Simulation summary

TlHgF3 in No. 221 was studied in HSE06, where its computed least direct gap equals 5.19 eV. Within r2SCAN+rVV10, K2Cu4Te3 in No. 189 is found to have a magnetic moment of 0.0 μB per atom. Within r2SCAN+rVV10, U2O3Cl4 in No. 10 is found to have a computed band gap of 1.1 eV. Mn2PtO6 in No. 12 was studied in LDA, where its largest atomic moment equals 2.15 μB, its magnetisation equals 0.00 T and its lead of parallel spins over the best other order equals -67 meV per magnetic atom. Ba2AuAs in No. 225 was studied in r2SCAN+rVV10, where its shear modulus equals 24.2 GPa and its Young's modulus equals 60.8 GPa. Within vdW-DF3-opt2, ordered Sr0.5Ca0.5Br2 in No. 166 is found to have a magnetic moment of 0.0 μB per atom. Within rev-vdW-DF2, AsClF4 in Pmmn is found to have a volume of 19 Å³ per atom. Within r²SCAN, Fe4NiAl8 in No. 139 is found to have a magnetic moment of 0.0 μB per atom. Rb3CuC4 in No. 166 was studied in r²SCAN, where its volume equals 27 Å³ per atom. NaU2O2Br6 in No. 71 was studied in r2SCAN+rVV10, where its formation energy equals -2.1 eV per atom. RbVI3 in P63/mmc was studied in r²SCAN, where its density equals 4.44 g/cm³, its energy above competing phases equals 4 meV/atom and its cohesive energy equals 3.05 eV/atom. Within PBE, BaSrSn in No. 62 is found to have a formation energy of -0.7 eV per atom. Within r²SCAN, ZnCo3O4 in No. 31 is found to have a volume of 12 Å³ per atom. Within r²SCAN, BeV2SiO8 in P-4 is found to have a magnetic moment of 0.0 μB per atom. Within r2SCAN+U, ScWO4 in No. 14 is found to have a magnetic moment of 0.0 μB per atom. Within r2SCAN+U+rVV10, LiTl2FeCl6 in No. 166 is found to have a formation energy of -1.3 eV per atom. YFeSi in No. 129 was studied in r²SCAN, where its largest atomic moment equals 2.51 μB and its size of the spin polarisation at Fermi level equals 22 %. Within r2SCAN+U, MgCrO4 (magnesium chromate(VI)) in No. 82 is found to have a density of 1.70 g/cm³ and an energy above competing phases of 102 meV/atom. ThMnSbN in P4/nmm was studied in r²SCAN, where its magnetic moment equals 0.0 μB per atom. Within HSE06, FeGaS3 in Cmc21 is found to have a computed band gap of 2.3 eV. Within r2SCAN+rVV10, CdMnTe2 in No. 26 is found to have a volume of 33 Å³ per atom. Within HSE06, Na2CdO2 in No. 5 is found to have a computed least direct gap of 2.25 eV and a density of 4.41 g/cm³. Experimentally, BaFe2O4 (Cmc21) has an ordered moment of 4.58 μB (for Fe). Within r²SCAN, BaFe2O4 in Fmmm is found to have a largest atomic moment of 3.48 μB, a magnetisation of 0.00 T and a lead of parallel spins over the best other order of -330 meV per magnetic atom. K2MnTiSe4 in No. 121 was studied in r²SCAN, where its volume equals 27 Å³ per atom. Within r²SCAN, Na4IrO4 in No. 87 is found to have a volume of 13 Å³ per atom. Within PBE, Nb3Co4Sb4 in No. 215 is found to have a density of 7.94 g/cm³, a cohesive energy of 4.98 eV/atom and a states at Fermi level of 0.99 per eV per atom. Within PBE, Au2ZnAl in No. 164 is found to have a formation energy of -0.2 eV per atom. Experimentally, BaThO3 (perovskite type) has a density of 7.68 g/cm³ (X-ray cell volume). Within r²SCAN, BaThO3 (barium thorium oxide) in No. 139 is found to have a density of 7.49 g/cm³, an energy above competing phases of 41 meV/atom and a cohesive energy of 6.90 eV/atom. Within r²SCAN, AgTiF6 in No. 139 is found to have a formation energy of -2.7 eV per atom. In the lab, Ni(OH)2 (P-3m1) shows a Curie-Weiss temperature of 36 K (Curie-Weiss fit 90-300 K). theophrastite (nickelous hydroxide) was studied in r2SCAN+U+rVV10 fit to orders, where its magnon bandwidth by the fit to orders equals 11 meV, its Curie-Weiss temperature by the fit to orders equals 16 K and its magnon speed by the fit to orders equals 0.9 km/s. K3Mn2Cl7 in No. 139 was studied in r2SCAN+U, where its computed least direct gap equals 4.78 eV. Within PBE, perovskite InCrO3 is found to have a bulk modulus of 188 GPa.